Simulation summary

Task: estimate the DFT-HSE06 result for C5Nb2WZr2 (space group R-3m).
Answer: density of electronic states g(E) within roughly 0.4 eV on either side of the Fermi level 0.221 states/eV per atom

Q: What does DFT-PBEsol give for Fe3Ir (space group P63/mmc) (biaxially strained by +3% in the (0001) plane, cell otherwise fixed)?
A: The calculated E_gap is 0.0 eV.

Q: What does DFT-PBEsol give for a freestanding sheet of INW?
A: The average nearest-neighbour interatomic distance is 2.373 Å, the thickness excluding van der Waals radii is 5.428 Å, the cell parameter a is 3.547 Å and the mean distance d_avg of the 4 nearest atoms from the W site is 2.044 Å.

Q: What does DFT (LDA) give for Co2PtPd (space group P4/nmm)?
A: The lowest zone-center optical phonon frequency (negative if imaginary) is 60.94 cm^-1.